DFT results

According to LAK + Landauer transport, the bcc Mo(001) / Al-terminated CsCl-type RuAl(001) junction (listed from the bottom up, strained by up to 2.8%, close-packed rows parallel) (remark: the same calculation in r2SCAN missed its lab check on sharp joins of pure metals; an idealized interface) has an AR of 3.57 fΩ m², a mean electron reflection probability for incidence from the lower Mo of 81.8 %, a mean electron reflection probability, upper RuAl side of 82.7 % and an area-normalised Landauer conductance, G/A of 0.2302 ×10¹⁵ S/m².
At the HSE06 at r2SCAN's lattice level, C on O's site next to interstitial K in α-quartz SiO2 (P3221) (charge 0, C1 symmetry, local vibrational mode: the highest of 2, in a phonon gap) (remark: its lab check passed, but had no case like this) shows a harmonic vibrational frequency of 994 1/cm.
At the r2SCAN ΔSCF on r2SCAN+rVV10 geometries level, an N atom (bonded to H, C and N) of intact adsorbed benzotriazole on bare Ir(111) (coverage 0.98 per nm²) (remark: not checked against measurements) shows a core-level N 1s binding-energy shift (relative to N bonded to H, C and N in gaseous benzotriazole, after adding the adsorbate-free surface's work function) of -1.80 eV, an initial-state part of the N 1s shift (relative to N bonded to H, C and N in gaseous benzotriazole, after adding the adsorbate-free surface's work function) of 1.16 eV and a final-state (screening) part of the N 1s shift (relative to N bonded to H, C and N in gaseous benzotriazole, after adding the adsorbate-free surface's work function) of -2.96 eV.
At the LAK on r2SCAN geometries level, an O atom (bonded to 1 In and 2 Ga; to 3 Ga without the defect; 3.60 Å from the defect) at interstitial H (charge -1; as a hydroxyl; nearest metals Ga at 2.5 Å, Zn at 2.6 Å, Ga at 2.6 Å, In at 2.8 Å and Ga at 3.0 Å) in a-InGaZnO₄ model prepared by cooling at 270 K/ps (remark: such values missed their lab check; a learned potential made the glass; metals trap two of the electrons, and in HSE06 such forms are almost never as stable as charge +1; includes a lasting rearrangement of the glass) shows a C_Q(¹⁷O) of 4.63 MHz.
According to rev-vdW-DF2, the reaction CH3CH* → CH3C* + H* on Ru(10-11) (remark: this method missed its lab check) has an ETS − EIS, with the adsorbed reactant as initial state of 0.06 eV.
According to rev-vdW-DF2, the reaction MoCp(CO)2(NO)(g) + 3/4 chd(g) → Mo(s) + 3/4 C6H6(g) + CpH(g) + 3/2 CO2(g) + 1/2 HCN(g) + 1/4 N2(g) (chd: 1,3-cyclohexadiene) (remark: this method missed its lab check, putting depositions too far uphill) has a reaction energy (electronic) of -0.92 eV, a reaction free energy ΔG(T = 200 °C, pi = 1 bar for each gas) of -2.40 eV, a reaction free energy ΔG(T = 300 °C, pi = 1 bar for each gas) of -2.69 eV and a reaction free energy ΔG(T = 400 °C, pi = 1 bar for each gas) of -2.98 eV.
At the harmonic transition-state theory on rev-vdW-DF2 level, CHOH(a) → HCO(a) + H(a) on the Si-terminated (112) face of the tetragonal polymorph of MoSi₂ (remark: this method missed its lab check on barriers) shows a log₁₀(k_−1/s⁻¹), reverse step, per site with θ = 1 for each reacting adsorbate, T = 300 °C of 1.9.
At the GGA-PBEsol level, Y/F co-substituted anatase TiO₂ with 1 Y on the Ti sublattice and 1 F on the O sublattice per 16 f.u. (lowest arrangement found, stress-free, space group Pm, the ideal anatase cell's axes a ≤ b, single domain at 0 K and fixed strain) (remark: the same calculation in r2SCAN+rVV10 missed its lab check; seems to include a switch that may be irreversible; the cell is polar, so this may be a frozen ferroelectric's response) shows a b-axis relative permittivity between −1 and +1 MV/cm of 96.0, a polarization change ΔP along b under a field of 1 MV/cm applied in the stiffer sense of 5.72 μC/cm², an energy storage density at 1 MV/cm along b, in the stiffer direction of 2.79 J/cm³, a b-axis polarisation at 1 MV/cm relative to zero field (softer sense) of 11.11 μC/cm² and an ESD at 1 MV/cm along b (softer bias polarity) of 3.16 J/cm³.